{"compound": "Si(001)-2×1 surface without adsorbates", "system": "band of the As-H stretch of AsH2 bonded to Si (the higher in wavenumber of 2 such; one mode per cell) at the reacting site after the step AsH3(g) → AsH2* + H* (at the two atoms of one dimer (bare Si and bare Ge)), 2.4 nm² supercell", "method": "PBEsol", "remark": "the product may have lower forms", "mean bond length ⟨r⟩ of the stretching bonds [Å]": 1.538}
{"compound": "α-cristobalite SiO2(101) with 4.9 single silanols per nm²", "system": "band of the symmetric C-H stretch of CH3 bonded to C (one mode per cell) at the reacting site after the step O-H* + Ru(EtCp)(dmpd) → O-Ru(EtCp)* + Hdmpd (dmpd = 2,4-dimethylpentadienyl), 1.6 nm² cell", "method": "r2SCAN+rVV10", "remark": "the product may have lower forms", "mean bond length ⟨r⟩ of the stretching bonds [Å]": 1.093, "Cartesian harmonic force constant k coupling the two atoms along their bond [eV/Å²]": 29.9}